With the bands' velocities (r2SCAN, with PBEsol's spin-orbit correction), we obtain for trigonal Zr4WGe3 (space group P-31m) (spin-orbit: if heavy) a r²SCAN intraband plasma frequency with spin-orbit coupling correction, if any of 1.87 eV.
Calculations on half-Heusler NbCoSn with r2SCAN yield a density of 8.62 g/cc, an energy relative to competing phases of -157 meV atom⁻¹ and an E_coh per atom of 5.11 eV per atom. In the lab, it shows a density of 8.51 g/cm³ (half-Heusler, polycrystal, 99.86% dense, spark plasma sintered, Archimedes).
With r2SCAN, from the optical spectrum, we obtain for cubic CaAuSn (space group F-43m) a plasma frequency of the conduction electrons of 4.54 eV.
Calculations on tetragonal Ba3Pb4Zr2O7S4 (space group I4/mmm) with r2SCAN yield a volume of 20.4 Å^3/atom.
Calculations on tetragonal CuAlSi2P4 (space group I-4) with HSE06 yield a calculated smallest direct band-gap energy E_g,dir of 1.63 eV.
With the Bethe-Salpeter equation for an X-ray absorption spectrum (on r2SCAN's bands), we obtain for tetragonal tantalum oxide trifluoride (space group I4/m) a X-ray absorption cross section at the first maximum of the oxygen K edge from the Bethe–Salpeter equation of 3.17 Mb.
Calculations on orthorhombic MgAl3SiP5 (space group C2221) with r2SCAN+rVV10 yield a density of 2.33 g/cc, an energy relative to competing phases of 16 meV atom⁻¹ and an E_coh per atom of 4.19 eV per atom.
Calculations on cubic Mg2OsAg (space group Fm-3m) with r2SCAN yield an elastic shear modulus of 46 GPa and a Young's modulus of 122 GPa.
With r2SCAN+rVV10, we obtain for orthorhombic Sr2PaP3 (space group Fddd) a density of 5.23 g/cc and an E_coh per atom of 4.97 eV per atom.
Calculations on orthorhombic BaBe2PdTe4 (space group Pmmm) (temperature: 300) with Boltzmann equation in PET-MAD, on a structure that the potential relaxed and DFT didn't yield a coherence (tunnelling) conductivity normalised to total κ_L at room temperature (BTE, MLIP force constants) of 1.46 %, a MLIP-BTE ratio of four-phonon to total scattering for heat-conducting modes at room temperature of 8.5 %, a phonon mean free path at which the normalized cumulative κ_L reaches 0.5 (BTE with an MLFF, T = 300 K) of 29.7 nm, a lattice thermal conductivity κ_a at room temperature (Boltzmann transport, ML potential) of 8.97 W m⁻¹ K⁻¹, a lattice contribution to the thermal conductivity along b at room temperature (Boltzmann transport, ML interatomic potential) of 6.03 W m⁻¹ K⁻¹ and a lattice thermal conductivity along the c axis at room temperature (BTE, MLIP) of 2.78 W m⁻¹ K⁻¹.
Calculations on magnesiochromite (magnesium chromite) with r2SCAN yield an α_V/3 at room temperature (r2SCAN, full QHA) of 4.7 ppm/K, a r²SCAN fraction of the positive part of CTE(300 K) compensated by modes with γ_i < 0 of 4 % and a r2SCAN lattice thermal conductivity to linear CTE ratio κ_L/α at room temperature of 11.80 MW/m. When it is measured, the linear thermal expansion coefficient is 7.2 10⁻⁶/K (spinel, listed for 800 °C).
Calculations on orthorhombic RbCuTeS3 (space group Pmn21) with r2SCAN+rVV10 yield a max. AOFM for longitudinal acoustic waves of 89.40 10⁻¹⁵ s³/kg, a maximum Brillouin figure of merit n⁷p²/(ρv) of 2091 10⁻⁹ m² s/kg, a dn_avg/dP of 48.65 10⁻³ per GPa and a highest photoelastic stress coefficient of 43.4 per TPa.
With r2SCAN+rVV10, we obtain for Nb2Se9 (space group P-1) a magnetic moment of 0.00 μB/atom.
Calculations on the cubic Au3Ge2Si3P6(110) surface (space group I-43m) with r2SCAN (remark: perhaps lowered by a distortion) yield a surface formation energy of 0.95 J/m^2.
Calculations on monoclinic NaLi2BaYCd2Sb4 (space group P21/m) (temperature: 600, bands: hse06, carriers: electrons, doping: 19) with AMSET without the carriers' screening of phonons (r2SCAN's bands fitted to HSE06's, with spin-orbit coupling) yield an AMSET-calculated electron mobility μ_e at 600 K of 28 cm2/V·s, an electron drift mobility along the second-best axis at T = 600 K from AMSET of 28 cm2/V·s, a relative contribution of polar optical phonons to electron scattering in the pure crystal at 600 K of 97 %, an intrinsic electron–polar-phonon scattering rate at 600 K of 125.0 per ps, an AMSET carrier mobility at an n-type doping level of 10¹⁹ cm⁻³ and T = 600 K of 26 cm2/V·s and an electrical conductivity σ calculated with AMSET for 10¹⁹ cm⁻³ electron doping at 600 K of 42 S/cm.
Calculations on trigonal InTe2 (space group P-3m1) (start: r²SCAN) with G₀W₀@r2SCAN yield an excited-electron lifetime at 2 eV from one-shot GW of 6.7 fs, a G0W0 electron inelastic mean free path at 2 eV of 4.3 nm, a G0W0 quasiparticle lifetime of holes 2 eV below the Fermi level of 3.2 fs, an inelastic scattering length of holes at 2 eV in the G0W0 approximation of 2.8 nm and a G0W0 electron inelastic mean free path at 5 eV of 2.6 nm.